Relaxed structures from a DFT study of AlEt3 adsorbed on bare bixbyite Y2O3(111)

They can include metastable forms and reference structures, such as a clean host or a free molecule. Learned potentials proposed many of the starting structures, and made any amorphous part.

A slab (AlC6H15O72Y48), relaxed in r2SCAN+rVV10 with the first 40 atoms held:
142
Lattice="14.9658 0 0 -7.4829 12.9608 0 0 0 29" pbc="T T F"
O -0.028 6.558 5
O -1.793 9.699 5
O 1.81 9.658 5.001
O 3.585 6.307 5.317
O -3.818 6.697 5.316
O 0.222 12.912 5.317
O 9.199 3.11 5.449
O 7.665 6.412 5.45
O 10.955 0.029 5.457
O 5.573 3.434 5.451
O 2.027 3.454 5.459
O 9.457 9.473 5.458
Y 7.277 2.026 5.811
Y 9.565 5.29 5.811
Y 5.596 5.64 5.811
Y -0.003 8.639 5.75
Y -1.866 5.791 5.893
Y 3.393 8.45 5.894
Y -1.538 11.675 5.894
Y 11.103 2.109 6.04
Y 3.754 2.286 6.041
Y 1.62 5.535 6.039
Y 7.582 8.562 6.041
Y -3.504 8.785 6.039
Y 1.873 11.597 6.039
Y 0.318 2.337 6.259
Y -5.621 11.512 6.259
Y 5.294 12.068 6.259
O 1.976 0.774 6.368
O 13.301 1.325 6.368
O 7.161 10.857 6.368
O 5.379 0.816 6.641
O 11.563 4.25 6.64
O 5.496 7.889 6.642
O -0.355 4.382 6.806
O 3.86 10.463 6.805
O -3.515 11.072 6.805
O -1.696 7.598 7.076
O 1.743 7.694 7.076
O -0.058 10.624 7.076
O 7.551 2.278 7.979
O 5.68 5.271 7.977
O 9.206 5.398 7.979
O 10.996 1.899 8.215
O 3.625 2.481 8.214
O 7.818 8.574 8.214
O 0.288 2.113 8.44
O 2.011 5.123 8.357
O -4.048 8.647 8.361
O -5.803 11.649 8.44
O 2.03 12.136 8.356
O 5.508 12.161 8.44
Y 2.134 0.875 8.837
Y 5.574 1.335 8.81
Y 13.133 1.414 8.825
Y 11.006 4.164 8.815
Y 5.848 7.456 8.81
Y 7.173 10.668 8.84
Y 0.002 4.33 9.017
Y 7.475 4.316 9.016
Y -3.741 10.79 9.023
Y 3.736 10.803 9.014
Y 9.105 1.177 9.225
Y 3.949 4.475 9.226
Y 1.838 7.232 9.196
Y 9.38 7.295 9.216
Y -2.134 7.745 9.212
Y 0.297 10.923 9.202
O -0.275 6.523 9.585
O 1.976 9.456 9.587
O -1.691 9.943 9.611
O -2.014 3.514 9.688
O 5.443 9.465 9.679
O -3.444 12.941 9.681
O 7.14 0.06 9.823
O 11.323 6.145 9.849
O 3.976 6.73 9.826
O 5.749 3.234 10.058
O 9.274 3.357 10.052
O 7.402 6.354 10.053
O 1.684 1.047 10.964
O 13.216 0.95 10.959
O 7.537 10.969 10.969
O -3.982 10.515 11.234
O 3.618 11.14 11.229
O 0.31 4.265 11.251
O 9.459 0.745 11.4
O 3.377 4.381 11.391
O 9.563 7.829 11.387
O 1.679 7.335 11.583
O -1.954 7.814 11.599
O 0.304 10.728 11.675
Y -0.259 6.339 11.792
Y 2.182 9.537 11.769
Y -1.877 10.058 11.803
Y 7.371 0.064 11.995
Y -1.618 3.066 11.966
Y 11.145 6.434 12.026
Y 3.838 6.522 12.002
Y 5.599 9.996 11.996
Y -3.986 12.81 11.995
Y 11.561 0.186 12.142
Y 1.854 2.851 12.157
Y 9.352 2.997 12.215
Y 5.386 3.341 12.225
Y 7.656 6.606 12.22
Y 9.016 9.922 12.168
Y 7.481 12.95 12.284
O 7.284 2.22 12.579
O 9.373 5.205 12.553
O 5.746 5.52 12.583
O 3.997 8.605 12.579
O -1.987 12.112 12.57
O 3.801 1.937 12.723
O 11.379 2.348 12.693
O -2.037 5.177 12.747
O 7.247 8.681 12.721
O 0.002 2.073 13.03
O -5.698 11.904 13.041
O 5.662 11.94 13.03
H -3.661 8.797 13.32
H 1.335 5.353 13.595
H 0.111 7.665 13.927
Al -1.905 5.783 14.433
C -3.407 8.623 14.379
C -0.098 6.764 14.535
H -2.409 9.055 14.536
C 1.149 5.859 14.561
H 10.517 6.73 14.58
C -3.432 7.129 14.744
H 2.073 6.393 14.814
H -4.103 9.233 14.966
H 11.237 3.304 15.054
H 1.018 5.052 15.285
H -1.276 3.553 15.516
H -0.203 7.195 15.54
C -1.973 4.357 15.792
H -3.36 7.072 15.84
C 11.591 3.756 15.985
H 10.861 4.517 16.28
H 11.567 2.976 16.754
H -1.601 4.735 16.755

A slab (AlC6H15O72Y48), relaxed in r2SCAN+rVV10 with the first 40 atoms held:
142
Lattice="14.9658 0 0 -7.4829 12.9608 0 0 0 29" pbc="T T F"
O -0.028 6.558 5
O -1.793 9.699 5
O 1.81 9.658 5.001
O 3.585 6.307 5.317
O -3.818 6.697 5.316
O 0.222 12.912 5.317
O 9.199 3.11 5.449
O 7.665 6.412 5.45
O 10.955 0.029 5.457
O 5.573 3.434 5.451
O 2.027 3.454 5.459
O 9.457 9.473 5.458
Y 7.277 2.026 5.811
Y 9.565 5.29 5.811
Y 5.596 5.64 5.811
Y -0.003 8.639 5.75
Y -1.866 5.791 5.893
Y 3.393 8.45 5.894
Y -1.538 11.675 5.894
Y 11.103 2.109 6.04
Y 3.754 2.286 6.041
Y 1.62 5.535 6.039
Y 7.582 8.562 6.041
Y -3.504 8.785 6.039
Y 1.873 11.597 6.039
Y 0.318 2.337 6.259
Y -5.621 11.512 6.259
Y 5.294 12.068 6.259
O 1.976 0.774 6.368
O 13.301 1.325 6.368
O 7.161 10.857 6.368
O 5.379 0.816 6.641
O 11.563 4.25 6.64
O 5.496 7.889 6.642
O -0.355 4.382 6.806
O 3.86 10.463 6.805
O -3.515 11.072 6.805
O -1.696 7.598 7.076
O 1.743 7.694 7.076
O -0.058 10.624 7.076
O 7.55 2.279 7.979
O 5.679 5.271 7.976
O 9.207 5.398 7.979
O 10.996 1.9 8.215
O 3.625 2.48 8.215
O 7.818 8.574 8.213
O 0.288 2.114 8.44
O 2.009 5.124 8.358
O -4.048 8.648 8.361
O -5.803 11.649 8.44
O 2.032 12.138 8.355
O 5.508 12.161 8.44
Y 2.134 0.875 8.838
Y 5.574 1.335 8.81
Y 13.133 1.414 8.824
Y 11.007 4.165 8.815
Y 5.848 7.455 8.81
Y 7.173 10.667 8.839
Y 0.001 4.331 9.018
Y 7.475 4.316 9.017
Y -3.745 10.79 9.023
Y 3.738 10.803 9.014
Y 9.106 1.179 9.225
Y 3.948 4.475 9.225
Y 1.837 7.231 9.197
Y 9.38 7.295 9.216
Y -2.134 7.746 9.211
Y 0.302 10.927 9.2
O -0.278 6.524 9.59
O 1.978 9.455 9.585
O -1.689 9.945 9.604
O -2.014 3.513 9.687
O 5.443 9.465 9.678
O -3.444 12.939 9.682
O 7.141 0.062 9.822
O 11.326 6.148 9.849
O 3.975 6.73 9.827
O 5.749 3.234 10.058
O 9.276 3.357 10.051
O 7.402 6.354 10.053
O 13.216 0.948 10.958
O 1.686 1.046 10.965
O 7.54 10.967 10.967
O -3.976 10.509 11.24
O 3.619 11.14 11.228
O 0.31 4.264 11.251
O 9.462 0.746 11.398
O 3.377 4.379 11.39
O 9.561 7.829 11.383
O 1.676 7.335 11.586
O -1.954 7.827 11.613
O 0.31 10.733 11.667
Y -0.261 6.336 11.8
Y 2.184 9.537 11.768
Y -1.868 10.065 11.787
Y 7.374 0.068 11.995
Y -1.619 3.063 11.965
Y 11.144 6.438 12.029
Y 3.837 6.521 12.004
Y 5.6 9.995 11.995
Y -3.985 12.809 11.997
Y 11.562 0.185 12.142
Y 1.854 2.851 12.158
Y 9.355 2.998 12.216
Y 5.386 3.341 12.225
Y 7.657 6.605 12.22
Y 9.015 9.918 12.167
Y 7.482 12.948 12.284
O 9.373 5.204 12.55
O 7.287 2.222 12.577
O 5.746 5.519 12.582
O 3.997 8.604 12.576
O -1.983 12.114 12.568
O 3.801 1.937 12.724
O 11.38 2.345 12.696
O -2.039 5.169 12.746
O 7.246 8.68 12.718
O 0.003 2.071 13.029
O -5.697 11.901 13.039
O 5.663 11.938 13.029
H 1.362 5.316 13.552
H 0.153 7.607 13.97
H -3.34 8.028 13.959
Al -1.905 5.76 14.44
C 1.167 5.767 14.542
C -0.068 6.688 14.549
H 10.562 6.733 14.543
C -3.392 7.163 14.653
H 2.094 6.274 14.838
H 11.168 3.332 15.062
H 1.017 4.922 15.219
H -1.353 3.529 15.558
H -0.161 7.088 15.567
C -2.032 4.354 15.816
C 11.513 3.794 15.992
C -3.293 7.725 16.082
H -2.338 8.233 16.243
H 10.795 4.578 16.252
H -4.084 8.441 16.32
H 11.452 3.03 16.774
H -1.663 4.731 16.78
H -3.352 6.918 16.816

A slab (AlC6H15O72Y48), relaxed in r2SCAN+rVV10 with the first 40 atoms held:
142
Lattice="14.9658 0 0 -7.4829 12.9608 0 0 0 29" pbc="T T F"
O -0.028 6.558 5
O -1.793 9.699 5
O 1.81 9.658 5.001
O 3.585 6.307 5.317
O -3.818 6.697 5.316
O 0.222 12.912 5.317
O 9.199 3.11 5.449
O 7.665 6.412 5.45
O 10.955 0.029 5.457
O 5.573 3.434 5.451
O 2.027 3.454 5.459
O 9.457 9.473 5.458
Y 7.277 2.026 5.811
Y 9.565 5.29 5.811
Y 5.596 5.64 5.811
Y -0.003 8.639 5.75
Y -1.866 5.791 5.893
Y 3.393 8.45 5.894
Y -1.538 11.675 5.894
Y 11.103 2.109 6.04
Y 3.754 2.286 6.041
Y 1.62 5.535 6.039
Y 7.582 8.562 6.041
Y -3.504 8.785 6.039
Y 1.873 11.597 6.039
Y 0.318 2.337 6.259
Y -5.621 11.512 6.259
Y 5.294 12.068 6.259
O 1.976 0.774 6.368
O 13.301 1.325 6.368
O 7.161 10.857 6.368
O 5.379 0.816 6.641
O 11.563 4.25 6.64
O 5.496 7.889 6.642
O -0.355 4.382 6.806
O 3.86 10.463 6.805
O -3.515 11.072 6.805
O -1.696 7.598 7.076
O 1.743 7.694 7.076
O -0.058 10.624 7.076
O 7.551 2.284 7.979
O 5.678 5.277 7.98
O 9.204 5.402 7.976
O 10.996 1.898 8.213
O 3.626 2.483 8.216
O 7.815 8.576 8.214
O 0.292 2.105 8.44
O 2.009 5.13 8.357
O -4.055 8.653 8.357
O -5.8 11.65 8.44
O 2.026 12.137 8.36
O 5.503 12.157 8.44
Y 2.137 0.875 8.825
Y 5.583 1.342 8.816
Y 13.131 1.41 8.84
Y 11.012 4.163 8.809
Y 5.848 7.46 8.81
Y 7.17 10.67 8.837
Y 0.002 4.318 9.015
Y 7.479 4.324 9.016
Y -3.737 10.789 9.017
Y 3.729 10.8 9.023
Y 9.107 1.185 9.215
Y 3.946 4.482 9.226
Y 1.825 7.237 9.202
Y 9.38 7.299 9.226
Y -2.143 7.747 9.195
Y 0.289 10.93 9.212
O -0.285 6.516 9.587
O 1.97 9.448 9.61
O -1.7 9.932 9.585
O -2.011 3.51 9.679
O 5.443 9.468 9.681
O -3.436 12.942 9.688
O 7.14 0.077 9.848
O 11.32 6.147 9.826
O 3.962 6.742 9.823
O 5.75 3.245 10.052
O 9.282 3.368 10.053
O 7.406 6.36 10.058
O 13.21 0.944 10.969
O 1.695 1.036 10.96
O 7.544 10.973 10.964
O 0.352 4.252 11.229
O 3.61 11.146 11.233
O -3.948 10.555 11.251
O 9.478 0.76 11.385
O 3.395 4.391 11.401
O 9.585 7.841 11.391
O -1.973 7.834 11.584
O 0.258 10.74 11.598
O 1.652 7.328 11.675
Y -0.318 6.297 11.77
Y 2.163 9.552 11.803
Y -1.867 10.011 11.792
Y 7.48 0.086 12.026
Y -1.629 3.108 11.996
Y 11.209 6.37 12.002
Y 3.85 6.54 11.996
Y 5.6 10.003 11.995
Y -4.022 12.825 11.967
Y 1.86 2.851 12.142
Y 11.564 0.186 12.168
Y 9.373 3.022 12.219
Y 5.399 3.358 12.216
Y 7.68 6.621 12.225
Y 9.021 9.925 12.157
Y 14.954 0.002 12.284
O 7.301 2.236 12.552
O -2.033 5.192 12.579
O 9.387 5.219 12.583
O 5.76 5.537 12.579
O 3.996 8.62 12.57
O 3.823 1.927 12.694
O 11.374 2.338 12.721
O 7.257 8.695 12.723
O -1.984 12.132 12.748
O 0.023 2.082 13.031
O -5.692 11.917 13.03
O 5.672 11.938 13.041
H 1.963 11.731 13.312
H -3.517 9.123 13.599
H -0.903 9.027 13.927
C 1.69 11.602 14.373
Al -1.523 11.715 14.433
C -1.578 9.659 14.535
H 1.572 10.523 14.536
H 8.048 0.486 14.578
C -2.985 9.034 14.564
C 0.407 12.366 14.741
H -2.986 7.966 14.82
H 2.567 11.908 14.955
H 4.733 1.575 15.059
H -3.618 9.552 15.288
H -1.15 9.536 15.539
H -3.766 12.289 15.52
H 0.324 12.331 15.837
C -2.721 12.487 15.794
C 4.948 1.04 15.989
H 5.973 1.29 16.281
H 4.288 1.452 16.759
H -2.579 11.974 16.756

A slab (AlC6H15O72Y48), relaxed in r2SCAN+rVV10 with the first 40 atoms held:
142
Lattice="14.9658 0 0 -7.4829 12.9608 0 0 0 29" pbc="T T F"
O -0.028 6.558 5
O -1.793 9.699 5
O 1.81 9.658 5.001
O 3.585 6.307 5.317
O -3.818 6.697 5.316
O 0.222 12.912 5.317
O 9.199 3.11 5.449
O 7.665 6.412 5.45
O 10.955 0.029 5.457
O 5.573 3.434 5.451
O 2.027 3.454 5.459
O 9.457 9.473 5.458
Y 7.277 2.026 5.811
Y 9.565 5.29 5.811
Y 5.596 5.64 5.811
Y -0.003 8.639 5.75
Y -1.866 5.791 5.893
Y 3.393 8.45 5.894
Y -1.538 11.675 5.894
Y 11.103 2.109 6.04
Y 3.754 2.286 6.041
Y 1.62 5.535 6.039
Y 7.582 8.562 6.041
Y -3.504 8.785 6.039
Y 1.873 11.597 6.039
Y 0.318 2.337 6.259
Y -5.621 11.512 6.259
Y 5.294 12.068 6.259
O 1.976 0.774 6.368
O 13.301 1.325 6.368
O 7.161 10.857 6.368
O 5.379 0.816 6.641
O 11.563 4.25 6.64
O 5.496 7.889 6.642
O -0.355 4.382 6.806
O 3.86 10.463 6.805
O -3.515 11.072 6.805
O -1.696 7.598 7.076
O 1.743 7.694 7.076
O -0.058 10.624 7.076
O 7.553 2.278 7.974
O 5.677 5.274 7.976
O 9.209 5.395 7.974
O 10.998 1.895 8.212
O 3.624 2.486 8.212
O 7.818 8.577 8.216
O 0.29 2.11 8.44
O 2.005 5.127 8.358
O -4.05 8.654 8.357
O -5.803 11.657 8.435
O 2.032 12.127 8.358
O 5.51 12.154 8.444
Y 2.133 0.877 8.824
Y 5.583 1.343 8.805
Y 13.132 1.411 8.829
Y 11.012 4.164 8.815
Y 5.851 7.458 8.81
Y 7.183 10.671 8.856
Y -0.005 4.322 9.017
Y 7.48 4.315 9.01
Y -3.747 10.797 9.013
Y 3.737 10.797 9.019
Y 9.11 1.177 9.217
Y 3.947 4.479 9.224
Y 1.824 7.225 9.202
Y 9.384 7.289 9.213
Y -2.145 7.758 9.209
Y 0.297 10.922 9.205
O -0.295 6.523 9.593
O 1.968 9.441 9.6
O -1.701 9.952 9.612
O -2.013 3.503 9.679
O 5.454 9.47 9.686
O -3.441 12.956 9.67
O 7.144 0.062 9.814
O 11.33 6.152 9.837
O 3.964 6.742 9.822
O 9.279 3.356 10.046
O 7.403 6.345 10.044
O 5.752 3.237 10.051
O 13.218 0.935 10.96
O 1.683 1.008 10.964
O 7.582 10.975 10.992
O 0.343 4.252 11.231
O -4.012 10.573 11.215
O 3.611 11.132 11.231
O 9.469 0.743 11.382
O 3.387 4.385 11.39
O 9.568 7.816 11.364
O -1.977 7.859 11.636
O 1.656 7.309 11.665
O 0.298 10.728 11.68
Y -0.329 6.304 11.775
Y 2.175 9.527 11.782
Y -1.897 10.084 11.8
Y -3.957 12.84 11.943
Y 7.391 0.071 11.987
Y -1.637 3.11 11.995
Y 11.2 6.378 12.031
Y 3.85 6.527 11.996
Y 5.604 9.992 11.993
Y 11.556 0.183 12.142
Y 1.85 2.842 12.133
Y 9.365 2.997 12.214
Y 5.396 3.343 12.218
Y 7.671 6.58 12.211
Y 9.047 9.825 12.172
Y 14.926 0.002 12.251
O -1.985 12.151 12.518
O 7.295 2.223 12.569
O -2.041 5.188 12.574
O 9.386 5.194 12.556
O 5.753 5.515 12.578
O 4.001 8.607 12.572
O 3.806 1.936 12.684
O 11.374 2.325 12.709
O 7.234 8.653 12.673
O 0.015 2.064 13.02
O 5.667 11.94 13.023
O -5.687 11.924 13.169
H -3.838 9.236 13.365
H 9.132 7.911 14.421
C -4.263 9.452 14.367
Al -5.193 11.318 14.804
H 10.732 7.273 14.861
C 10.079 8.159 14.916
H -2.947 12.634 14.927
H -3.362 9.675 14.959
H 7.473 10.291 15.363
H 7.096 12.803 15.403
C -3.814 12.506 15.59
H 3.243 0.552 15.693
C 8.166 10.955 15.901
H 9.821 8.281 15.969
C 7.43 12.248 16.285
H 8.431 10.405 16.815
H -2.874 11.026 16.909
H 6.536 12.07 16.892
H -6.888 12.922 16.855
C -3.336 12.018 16.966
H -2.596 12.681 17.427
H -4.168 11.931 17.67
